Calculated properties

* V_O–F complex near the a-ZrO2/a-Al2O3 interface, a-Al2O3 side of interface 1, d = 0.1 Å: TASK (remark: one site in one model; the defect moves or rebonds away from this site; includes a wider rearrangement of the stack; the same calculation in HSE06 missed its lab check) +1/-1 CTL referenced to the VBM of amorphous ZrO2 4.06 eV
* amorphous mixed oxide of indium, gallium and zinc in the atomic proportions 1:1:2, O atom (bonded to 1 In, 1 Ga and 1 Zn; 3.54 Å from the defect) at interstitial H (charge -1; as a hydroxyl; nearest metals Zn at 2.2 Å, In at 2.4 Å, Zn at 2.4 Å, Zn at 2.7 Å and Zn at 3.0 Å): LAK on r²SCAN geometries (remark: such values missed their lab check; a learned potential made the glass; it may ionize in a larger cell; metals trap two of the electrons, and in HSE06 such forms are almost never as stable as charge +1) nuclear quadrupole coupling constant C_Q of ¹⁷O 4.08 MHz
* In2O3 in the Ia-3 structure with 3.12% substitution of In by Bi (9.5×10²⁰ cm⁻³), periodic supercell, dopant charge state q = 0, site next to 6 O, undoped r2SCAN cell parameters, site point group -3, SOC not included: TASK on r²SCAN geometries (remark: not checked against measurements; another form is close in energy, and other methods may prefer it) doping shift ΔEv of the lowest-energy component of the split VB edge -0.045 eV, Bloch spectral weight of the lowest level of the split VBM 51 %, ΔE on doping of the 2nd-lowest split VBM level 0.004 eV, spectral weight (SW) of the second lowest of the levels split from the top of the valence band 46 %
* gaseous WCl(OH), name: chloro(hydroxo)tungsten: binary-encounter-Bethe (BEB) theory on G0W0 levels//ωB97X-D3(BJ) (remark: not checked against measurements; a ground state's spin is unsure) σ_ion (total, electron impact, 8 eV) 0.168 Å², σ_ion (total, electron impact, 10 eV) 0.894 Å², σ_ion (total, electron impact, 12 eV) 1.72 Å², σ_ion (total, electron impact, 15 eV) 3.38 Å², σ_ion (total, electron impact, 20 eV) 6.02 Å², σ_ion (total, electron impact, 30 eV) 9.20 Å²
* amorphous Si3N4 with areal densities of 4.3 × 10¹⁴ NH2/cm² and 4.3 × 10¹⁴ NH/cm², C atom (in C7H6O; bonded to H and 2 C; one of 5 alike) of reacted benzaldehyde (inserted into a surface Si-N bond), surface concentration Γ = 0.86 nm⁻²: r²SCAN ΔSCF on r²SCAN+rVV10 geometries (remark: not checked against measurements; one small patch, and a learned potential made the glass; the surface is metastable, as it has a lower form; other products may be lower) core-level C 1s binding-energy shift (relative to C bonded to H and 2 C in gaseous benzaldehyde, a mean over 5 such atoms) -1.18 eV, initial-state part of the C 1s shift (relative to C bonded to H and 2 C in gaseous benzaldehyde, a mean over 5 such atoms) -0.30 eV, final-state (screening) part of the C 1s shift (relative to C bonded to H and 2 C in gaseous benzaldehyde, a mean over 5 such atoms) -0.88 eV
* the reaction Ir(CH2CHCH2)3* → Ir(CH2CHCH2)2(CH2CHCH)* + H* on Ir(111) precovered with 3.1 CH2CHCH2 per nm², 1.61 nm² cell: RPBE//rev-vdW-DF2 (remark: the barrier may be far too high, as the path may not begin at the reactant's lowest pose; any barrier to entering the layer is left out) transition-state energy relative to the gas-phase reactant 2.28 eV
* a-GaZnO (Ga:Zn = 5:1), O atom (bonded to 3 Ga and 1 Zn at 1.96 to 2.06 Å), pristine, quenched model 4: r2SCAN meta-GGA (remark: such values missed their lab check; a learned potential made the glass) nuclear quadrupole coupling constant C_Q of ¹⁷O -2.76 MHz, quadrupole asymmetry parameter η 0.27
* Te-doped GaP (F-43m, 6.25% of P sites substituted, 1.5×10²¹ cm⁻³), periodic dopants in the neutral charge state, lattice vectors of the r2SCAN-relaxed undoped host, spin-orbit effects omitted: TASK on r²SCAN geometries (remark: the same calculation in HSE06 missed its lab check) Drude effective mass of the dopant-free host with as many conduction electrons, modelled with rigid bands 0.399 m₀, unscreened plasma frequency ħω_p (rigid-band model of the undoped host, same electron density) 2.31 eV
* TiSi2 (space group Cmcm), P migration by the interstitial mechanism, at rest P takes a site of Si and pushes that atom out: r²SCAN+rVV10 on rescaled r²SCAN geometries (remark: not checked against measurements; the lowest interstitial has a host atom off its site, which may take a high barrier to reach; in the undisturbed crystal it would dissolve less, bind to vacancies more strongly and perhaps move faster; a lower path may have been missed; reaching this path from the most stable site may cost more) migration energy Em within the (010) plane excluding ZPE 1.43 eV, diffusion barrier in the (010) plane with r2SCAN zero-point correction 1.42 eV
* 4H-SiC (space group P63mc), vanadium (V, which isn't a vacancy) on Si's site next to interstitial C, 4H polytype, charge 0, spin 1/2, on the quasi-cubic site of Si, about Cs symmetry, nucleus: V with 5 C at 1.87 to 2.04 Å, part of the defect and with the most spin: PBEsol on HSE06 geometries (remark: not checked against measurements) CQ(⁵¹V) 7.27 MHz
* decomposition of Co(CH2CHCH2)(CO)3* to Co(CO)3* + CH2CHCH2* on I-covered Co/Si-terminated CoSi(100) at 5.1 I/nm², periodic surface cell of 1.56 square nanometres: rev-vdW-DF2 (remark: this method missed its lab check on clean surfaces' barriers) energy barrier for the surface reaction from the adsorbed initial state 0.68 eV
* clean Mo(110) surface, band of the symmetric Mo-C stretch of CH2 bonded to C and three Mo (mixed with the skeletal bend at CH2 bonded to C and three Mo; skeletal bend at Mo bonded to C and 10 Mo; one mode per cell) at the reacting site before the step Et* → CH2=CH2* + H* (earlier: Et is adsorbed alone), slab model with a cell area of 1.1 nm²: rev-vdW-DF2 average interatomic distance in the bonds that stretch 2.283 angstrom
* the aqueous oxidation of the Si-H bond of Si(OSiH3)(SiH3)2-H (a cluster model of silicon's native oxide) by H2O2 with NH3, 3 further explicit waters, etchant at 1 mol/L, its parts already together, multistep oxidation: ωB97M-V/SMD//B3LYP-D4 (remark: this method missed its lab check) relative Gibbs energy of the pre-reactive complex (25 °C, separated reactants as zero) 29.9 kJ mol⁻¹, free energy of TS1 (Si–O formation with H transfer) relative to the isolated reactants at 25 °C 33.1 kJ mol⁻¹, G_rel of the intermediate (adduct, 25 °C, separated reactants as reference) 25.9 kJ mol⁻¹, ΔG of the product complex vs. separated reactants (25 °C) -417.1 kJ mol⁻¹
* gas-phase reaction Cr(CO)4(PF3)⁻ → Cr(CO)3(PF3)⁻ + CO: ωB97M-V//ωB97X-D3(BJ) (remark: not checked against measurements) dissociation energy D_0 1.93 eV
* gaseous MoSCl4, name: tetrachlorosulfidomolybdenum: binary-encounter-Bethe (BEB) theory on G0W0 levels//ωB97X-D3(BJ) (remark: not checked against measurements) σ_ion (total, electron impact, 12 eV) 0.550 Å², σ_ion (total, electron impact, 15 eV) 3.56 Å², σ_ion (total, electron impact, 20 eV) 9.22 Å², σ_ion (total, electron impact, 30 eV) 16.3 Å², σ_ion (total, electron impact, 50 eV) 21.5 Å², σ_ion (total, electron impact, 70 eV) 22.3 Å²
* clean Si(001)-2×1 surface, top layer P, neutral Sb atom on Si's site, computational cell spanning 2.36 nm^2: r²SCAN+rVV10 (remark: a carrier lies partly on the slab's underside) change in the cell's outward dipole (with Sb in the second atomic layer, from the slab with Sb in the ninth atomic layer) 0.12 e Å, change in the cell's outward dipole (with Sb in the third atomic layer (between the dimer rows), from the slab with Sb in the ninth atomic layer) 0.13 e Å, change in the cell's outward dipole (with Sb in the fourth atomic layer (under a dimer row), from the slab with Sb in the ninth atomic layer) 0.08 e Å
* β-Ga2O3 (space group C2/m), Si on Ga's site next to Zn on Ga's site, charge 0, at a 4-fold site of Ga, C1 symmetry, local vibrational mode: the 2nd highest of 4, mainly a stretch of O-Si: r2SCAN meta-GGA (remark: its lab check passed, but had no case like this) harmonic vibrational wavenumber 874 cm⁻¹, harmonic vibrational frequency with silicon-30 substituted for the defect's silicon-28 atom 864 cm⁻¹, harmonic wavenumber after ¹⁶O → ¹⁸O isotopic substitution of one oxygen atom 1.65 Å from the defect's silicon 859 cm⁻¹
* gaseous GeH3I, name: iodogermane: binary-encounter-Bethe (BEB) theory on G0W0 levels//ωB97X-D3(BJ) (remark: this method missed its lab check) maximum total EI cross section 10.5 Å²
* HfZrO4 (space group Pc), C on O's site next to Si on Hf's site, polar orthorhombic phase, Hf and Zr in alternate (001) planes, charge +2, on the O site with 2 Hf at 2.12 to 2.24 Å and 2 Zr at 2.15 to 2.26 Å, atom: Si with 4 O at 1.69 to 1.90 Å and 1 C at 1.87 Å, part of the defect: r²SCAN ΔSCF (remark: such values missed their lab check; the frozen core may make Si's shifts 10 to 20% too large) Si 2p core-level shift with respect to Si_Hf in the 0 charge state -0.52 eV, initial-state Si 2p binding-energy shift with respect to the Si_Hf defect with charge 0 -0.12 eV, Si 2p XPS shift due to final-state effects (referenced to silicon substituting for hafnium in the 0 charge state) -0.40 eV
* Au/Co(0001) (single adatom, B step, triangular microfacet): transition-state theory on RPBE (remark: the same calculation in r2SCAN+rVV10 missed its lab check on barriers) edge-diffusion jump rate per path along the base of the step at 25 °C 1.2e+06 s⁻¹, edge-diffusion jump rate per path along the base of the step at 100 °C 1.9e+07 s⁻¹, edge-diffusion jump rate per path along the base of the step at 250 °C 4.5e+08 s⁻¹, edge-diffusion jump rate per path along the base of the step at 400 °C 2.5e+09 s⁻¹
* orthorhombic HfO2 (space group Pca21, orthorhombic), La_{Hf}–H_{i} center, charge -2, C1 symmetry, local vibrational mode: the highest of 3: HSE06 at r²SCAN's lattice harmonic vibrational wavenumber 1473 cm⁻¹
* (Be, Hf)-codoped GaN in the rocksalt structure (4.17% and 4.17% of cation sites, respectively), cell and ions relaxed to zero stress, single Ga44Be2Hf2N48 SQS cell: DFT-LDA (remark: the same calculation in r2SCAN+rVV10 missed its lab check) relative energy with respect to the wurtzite phase 790.2 meV per formula unit
* ZnO, N_{O}–S_{O} center, lowest-energy configuration for each charge state: r2SCAN meta-GGA (remark: not checked against measurements) lowest principal elastic dipole moment at charge +1 and EF = Ev (positive sign: defect expands the lattice) 5.4 eV, intermediate principal value of the force dipole tensor (elastic dipole, positive for dilation of the crystal) in the +1 charge state, EF at the valence band top 17.2 eV, P1 in the +1 charge state for EF = Ev (elastic dipole principal values ordered P1 ≥ P2 ≥ P3, positive for dilatation of the crystal) 17.9 eV
* amorphous mixed oxide of indium, gallium and zinc in the atomic proportions 1:2:1, Ga atom (bonded to 5 O at 1.85 to 2.14 Å), pristine, quenched model 7: HSE06 on r²SCAN geometries (remark: such values missed their lab check; a learned potential made the glass) nuclear quadrupole coupling constant C_Q of ⁷¹Ga -23.8 MHz